| Formula | Symmetry | System | Theory | Remark | Result |
|---|---|---|---|---|---|
| AlRu | Pm-3m | Cl bound to the Ru vacancy | RPBE on rescaled r²SCAN geometries | not checked against measurements | log10 of the vacancy concentration per host atom required to trap 50% of the Cl at 100 °C -48.7; log10 of the vacancy concentration per host atom required to trap 50% of the Cl at 400 °C -27.8; log10 of the vacancy concentration per host atom required to trap 50% of the Cl at 800 °C -18.2 |
| HN(CH3)2(ads) → N(CH3)2(ads) + H(ads) on Al-terminated γ-TiAl(110) | - | - | r²SCAN+rVV10//rev-vdW-DF2 | the same calculation in rev-vdW-DF2 missed its lab check; the slab's lower magnetic state isn't used | energy barrier for the surface reaction from the adsorbed initial state 1.19 eV; apparent activation barrier, referenced to the gas-phase reactant -0.07 eV |
| HfO2 in the polar orthorhombic phase (space group Pca2_1, No. 29) with uncompensated V_O on 1.56% of O sites | - | (001) film at -2% biaxial strain, Hf32O63 cell, lowest unconstrained path found for polarization reversal in 32 formula units | r²SCAN+rVV10 | - | VTS per cation 32.25 Å³; calculated electronic band gap (at the transition state) 2.17 eV |
| Zr5NiSb3 | P63/mcm | r2SCAN structure | r²SCAN+SOC + Boltzmann transport with a constant mean free path | the same calculation in r2SCAN missed its lab check; the mean Hall coefficient's sign depends on the scattering that is assumed; so anisotropic that a polycrystal's value can lie far from the mean | ordinary Hall coefficient for B ∥ a and ωcτ ≪ 1 at 295 K (RH < 0 for electrons) 1.75 ×10⁻¹⁰ m³/C; ordinary part of the weak-field Hall coefficient at 295 K for H//c (RH < 0 if electron-like) 7.32 ×10⁻¹⁰ m³/C; ordinary Hall effect (OHE) coefficient averaged over orientations at 295 K (weak field, negative for electrons) 3.61 ×10⁻¹⁰ m³/C |
| aqueous conversion of [NiCl3(H2O)3]⁻ (octahedral, triplet) to [NiCl3(H2O)2]⁻ (square pyramidal, triplet) | - | liquid water as the balancing species | ωB97M-V/SMD//B3LYP-D4 with no outer waters | not checked against measurements | Gibbs energy change under standard-state conditions at 25 °C 6.4 kJ mol⁻¹ |
| anatase (O2Ti) | - | nearest-neighbor N_{O}–H_{i} pair, Cs-symmetric defect, net charge 0 | RPBE at r²SCAN's lattice | - | H···O distance from the defect H atom to the nearest acceptor it points toward 2.214 Å; nitrogen–hydrogen bond distance in the defect center 1.030 Å |
| tetragonal (P42/nmc) ZrO2 with Mn on 3.12% of the cation sites and compensating vacancies on 1.56% of the O sites | - | stress-free, one quasi-random Zr31MnO63 cell | r²SCAN+rVV10 | - | mass density ρ 6.025 g/cm3; effective polar optical phonon frequency 211 1/cm |
| 180° polarization domain wall on (10-10) in wurtzite-structure Ga0.750Sc0.250N | - | inversion domain boundary of zigzag IDB* type, one randomly generated alloy arrangement with 216 sites | HSE06 on r²SCAN+rVV10 geometries | not checked against measurements | domain wall energy 205 mJ/m² |
| amorphous InGaZnO4 | - | In atom (bonded to 5 O; 3.59 Å from the defect) at an O vacancy (charge +2; the missing O was bonded to 2 In, 1 Ga and 1 Zn; nearest metals In at 2.3 Å, In at 2.3 Å, Zn at 2.5 Å, Ga at 2.9 Å and Ga at 3.2 Å) | LAK on r²SCAN geometries | such values missed their lab check, which had only other elements; a learned potential made the glass | QCC C_Q for In-115 261 MHz |
| intermediate in the aqueous cleavage of the Si-C bond of Si(OH)3-CH2SiH3 (a cluster model of SiC or SiCO) by OH⁻ | - | 6 further explicit waters, etchant at 1 mol/L, associative path; at this point: adduct | B3LYP-D4/C-PCM | - | r(Si–C_leaving) 1.894 Å |
| N(CH3)2-covered Si-terminated PtSi(011) (cell axes b < a < c) | - | supercell area of 1.58 nm² | optB88-vdW//rev-vdW-DF2 | not checked against measurements | adlayer energy of formation normalized per adsorbate, 0.6 adsorbates per nm², reference gases CH4, NH3 and H2 0.40 eV; adlayer energy of formation normalized per adsorbate, 1.9 adsorbates per nm², reference gases CH4, NH3 and H2 0.38 eV; adlayer energy of formation normalized per adsorbate, 2.5 adsorbates per nm², reference gases CH4, NH3 and H2 0.38 eV; adlayer energy of formation normalized per adsorbate, 3.2 adsorbates per nm², reference gases CH4, NH3 and H2 0.39 eV; adlayer energy of formation normalized per adsorbate, 3.8 adsorbates per nm², reference gases CH4, NH3 and H2 0.40 eV; adlayer energy of formation normalized per adsorbate, 4.4 adsorbates per nm², reference gases CH4, NH3 and H2 0.45 eV |
| monoclinic HfO2 | - | S_{O}, O site with 3 Hf ligands, mean bond length 2.08 Å, net spin moment 0 μB when the charge is +6 and 1 μB when it is +5, metastable geometry at charge +5 | DD-r²SCAN | it has rearranged away from the named sites; the same atoms are lower as another defect; one charge is never the lowest (negative U); an unsure charge correction; the carrier changes its orbital on the way; from an extrapolated curve; such barriers missed their lab check, and real ones can be far lower | classical electron capture barrier at charge +6 from the configuration coordinate diagram 0.58 eV |